A nearest-neighbor V$_{N}$–Si$_{Al}$ pair in AlN (charge -1, spin 1/2, about Cs symmetry, nucleus: Al with 3 N at 1.93 to 1.95 Å, 2.71 Å from the atom with the most spin, mean of 2 alike) was studied in DD-PBE0 on HSE06 geometries (remark: the sign means little, as η is near 1), where its ²⁷Al nuclear quadrupole coupling constant (NQCC) equals 5.98 MHz.
Within PBEsol on HSE06 geometries, Hf on Al's site next to N on O's site in alpha-Al2O3 (R-3c) (charge -1, spin 1/2, about C1 symmetry, nucleus: Al with 6 O at 1.81 to 1.99 Å, 3.58 Å from the atom with the most spin) is found to have a ²⁷Al nuclear quadrupole coupling constant (NQCC) of -3.93 MHz and a net unpaired spin inside the atomic Voronoi polyhedron of 0.006 electrons.
Al on Hf's site next to La on Hf's site in monoclinic HfO2 (P21/c) (charge -1, spin 1/2, about C1 symmetry, nucleus: Al with 6 O at 1.85 to 2.22 Å, part of the defect, 1.87 Å from the atom with the most spin) was studied in r2SCAN on HSE06 geometries (remark: this charge is never the stable one), where its ²⁷Al nuclear quadrupole coupling constant (NQCC) equals -4.26 MHz and its net unpaired spin inside the atomic Voronoi polyhedron equals -0.004 electrons.